| compound | space group | case | method | remark | substitution energy [eV] |
|---|---|---|---|---|---|
| Mg₂Hf₂Pt₃ | R-3m | Zr substituting for Hf, 1 in 8 | r²SCAN+D3(BJ)-ATM | - | 0.07 |
| ZnAl₂O₄ spinel | - | Se substituting for O, 1 in 16 | r²SCAN+D4 | - | 6.61 |
| Ta2Rh5Ni | Pbam | Fe substituting for Ni, 1 in 4 | r²SCAN+rVV10 | - | 0.33 |
| CoZnSb | F-43m | Sn substituting for Sb, 1 in 8 | PET-MAD-S 1.6 (machine-learned potential) | - | 0.35 |
| ZrSn₃Se₈ | P2/m | In substituting for Sn (site 1 of 2), 1 in 9 | rVV10 | - | 0.16 |
| Cd₂Zn₄S₃Se₃ | P3m1 | Te substituting for S (site 1 of 3), 1 in 12 | AM05 | doubtful: it includes the strain energy of another functional's geometry | 0.71 |
| In₅Te₂Se₂S | R3m | P substituting for S, 1 in 4 | r²SCAN | - | 0.57 |
| PdAl | P213 | Zr substituting for Pd, 1 in 16 | TM | doubtful: it includes the strain energy of another functional's geometry | 2.33 |
| CaPd₆As₄ | P-6m2 | Si substituting for As (9-fold site), 1 in 12 | r²SCAN | - | -0.86 |
| layered hexagonal MgMoN₂ | - | La substituting for Mo, 1 in 8 | MACE-MPA-0 (machine-learned potential) | - | 2.49 |
| TiIrRhIn | I-4m2 | Mo substituting for Ti, 1 in 8 | PET-OMat-S (machine-learned potential) | - | 2.28 |
| Pd₅Au₄Ag₂ | P-1 | Li substituting for Ag, 1 in 6 | PET-OMAD-S (machine-learned potential) | - | -0.96 |